ordered GaSe0.5S0.5 in No. 187, Si(Ga) defect (next to 1 Ga and 3 Se), 1 out of 16
functional: PET-OMat-S+D3(BJ) (machine-learned potential)
ΔE_sub: 0.93 eV

Ba6 Bi1 N2 Sb1 in No. 187, O(N) defect, 1 out of 6
functional: MACE-MPA-0 (machine-learned potential)
ΔE_sub: -4.19 eV

cubic LuCu5, Pt(Cu) defect (6-fold site), 1 out of 20
functional: rev-vdW-DF2
remark: doubtful: it includes the strain energy of another functional's geometry
ΔE_sub: -1.15 eV

ordered Cd0.75Zn0.25S0.5Se0.5 in No. 6, In(Cd) defect (site 3 of 3), 1 out of 12
functional: DFT-PBE
ΔE_sub: 0.75 eV

Sn3Ge5 in R3, Si substituting for Ge (next to 4 Ge), 1 in 20
functional: rev-vdW-DF2
ΔE_sub: 0.27 eV

As1 Ir2 S2 Sb1 in No. 4, Sn(Sb) defect, 1 out of 4
functional: DFT-PBE
remark: doubtful: it includes the strain energy of another functional's geometry
ΔE_sub: 0.92 eV

ordered AlTe0.5Se0.25S0.25, As(S) defect in a sheet, 1 out of 4
functional: DFT (LDA)
remark: doubtful: it includes the strain energy of another functional's geometry
ΔE_sub: 2.02 eV

TiSi2 in C2/c, As substituting for Si (12-fold site), 1 in 20
functional: DFT-PBEsol
ΔE_sub: 0.59 eV

CaPtSi3 in I4mm, Sc substituting for Ca, 1 in 5
functional: DFT-PBEsol
ΔE_sub: 0.42 eV

S3 Ti1 in No. 11, P(S) defect (site 2 of 3), 1 out of 24
functional: PET-MAD-S 1.6+D3(BJ) (machine-learned potential)
ΔE_sub: 2.07 eV

Sn3PbSe4 in Pm-3m, Cu substituting for Sn, 1 in 12
functional: r2SCAN+rVV10
remark: doubtful: it includes the strain energy of another functional's geometry
ΔE_sub: 1.28 eV

Mo1 S2 Se2 V1 in No. 156, Br(Se) defect (next to 3 Mo), 1 out of 8
functional: PBE+D3(BJ)
ΔE_sub: 0.54 eV

zinc-blende InP in F-43m, Pb substituting for In, 1 in 27
functional: DFT-r2SCAN
remark: doubtful
ΔE_sub: 1.64 eV

Pt2 Si1 in No. 139, Ge(Si) defect, 1 out of 8
functional: DFT-PBEsol
ΔE_sub: 1.09 eV

N1 Ti1 in No. 139, Se(N) defect, -0.75% biaxial strain in the (001) plane, 1/16 doping
functional: PET-OMAD-S (machine-learned potential)
ΔE_sub: 5.66 eV

Al1 As3 Ga2 in No. 8, Bi(As) defect (next to 1 Al and 3 Ga), -1% biaxial strain in the (001) plane, 1/15 doping
functional: DFT-PBEsol
ΔE_sub: 1.21 eV